Within r²SCAN, Zr₂Ta (Cmmm) (cell parameters taken from TaNb₂) is found to have an average distance from each atom to its closest neighbor of 2.837 Å and a mean bond length between the Zr site and its 8 nearest neighbours of 2.870 Å.
Within r²SCAN, AlBNAs (R3m) (-3% biaxial (112̄0) strain at constant perpendicular cell length) is found to have an average distance from each atom to its closest neighbor of 1.760 Å, a shortest Al nearest-neighbour distance of 1.902 Å and a longest Al bond length in the first coordination shell of 1.920 Å.
InHf (P2₁/m) (cell parameters taken from NbIn) was studied in r²SCAN, where its average distance from each atom to its closest neighbor equals 2.891 Å and its mean bond length between the Hf site and its 12 nearest neighbours equals 3.040 Å.
Within r²SCAN, RhHfSi₂ (Pmn2₁) (cell parameters taken from HfNiSi₂) is found to have an average distance from each atom to its closest neighbor of 2.464 Å and a mean bond length between the Rh site and its 7 nearest neighbours of 2.466 Å.
Within r²SCAN, Ir₂VMo (P4/mmm) (cell parameters taken from NbVIr₂) is found to have an average distance from each atom to its closest neighbor of 2.698 Å and a mean bond length between the Mo site and its 12 nearest neighbours of 2.785 Å.
Within r²SCAN, CdMgSrN₂ (I4mm) (cell parameters taken from SrMgZnN₂) is found to have an average distance from each atom to its closest neighbor of 2.024 Å and a mean bond length between the Cd site and its 2 nearest neighbours of 1.959 Å.
Within r²SCAN, NiCoRuW (Pmmm) (+3% biaxial (001) strain at constant perpendicular cell length) is found to have an average distance from each atom to its closest neighbor of 2.644 Å, a shortest Ni nearest-neighbour distance of 2.644 Å and a longest Ni bond length in the first coordination shell of 2.665 Å.
Within r2SCAN+D3(BJ), Sn₃Hf₂S₁₀ (P3̄m1) (+3.6% shear deformation between [112̄0] and [0001]) is found to have an average distance from each atom to its closest neighbor of 2.553 Å, a shortest Sn nearest-neighbour distance of 2.560 Å and a longest Sn bond length in the first coordination shell of 2.571 Å.